Calculated properties

intermediate in the aqueous cleavage of the Zn-O bond of Zn(OH)(H2O)2-OZn(OH)(H2O)2 (a cluster model of an oxide of In, Ga, Zn or Sn, such as IGZO or ITO) by HF2⁻ with NH4⁺, 3 further explicit waters, etchant at 1 mol/L, its parts already together, a path on which the metal first binds the new group; at this point: with the bond whole and a new group other than water on the metal
functional: B3LYP-D4/C-PCM
Zn-O distance (bond to the leaving group): 1.961 Å
Zn-F distance (new bond): 1.977 Å
angle between the new bond and the bond to the leaving group: 106 degrees

transition state in the aqueous cleavage of the Zn-O bond of Zn(OH)(H2O)2-OZn(OH)(H2O)2 (a cluster model of an oxide of In, Ga, Zn or Sn, such as IGZO or ITO) by water, 3 further explicit waters, in pure water, hydrolysis; at this point: Zn-O breaks
functional: B3LYP-D4/C-PCM
Zn-O distance (bond to the leaving group): 2.733 Å
magnitude of the imaginary frequency: 120 cm-1